First-principles data

HSE06-D3(BJ)//r²SCAN+rVV10 predicts that an inhibitor layer of butanethiol (bound by BuSH + OH* → C4H9S* + H2O) on amorphous SiO2 with 4.1 OH per nm² (1.45 nm² cell) (remark: r2SCAN+rVV10 missed its lab check on layers' densities and losses; one patch of a glass that a learned potential made; the full layer is unfavourable at 200 °C and 100 Pa; the slab has a lower form; this layer may not form) has a saturation coverage, until sites run out or further molecules gain over 0.5 eV less than the first of 3.4 molecules per nm².